a learned potential, on a structure that the potential relaxed and DFT didn't predicts that CsBa2La2AlTi2Ta2O16 [P4/mmm] has a volume after relaxation with a machine-learning interatomic potential instead of DFT of 13.58 Å^3/atom, an energy of formation ΔEf from a machine-learned interatomic potential at the geometry optimized with that potential rather than DFT of -3.426 eV atom⁻¹ and a MLIP energy above competing phases (MLIP-relaxed structure, no DFT relaxation) of 0.0 meV/atom.
a learned potential, on a structure that the potential relaxed and DFT didn't gives LuGaO₃ [R-3] a volume after relaxation with a machine-learning interatomic potential instead of DFT of 11.42 Å^3/atom, an energy of formation ΔEf from a machine-learned interatomic potential at the geometry optimized with that potential rather than DFT of -3.049 eV atom⁻¹ and a MLIP energy above competing phases (MLIP-relaxed structure, no DFT relaxation) of 130 meV/atom.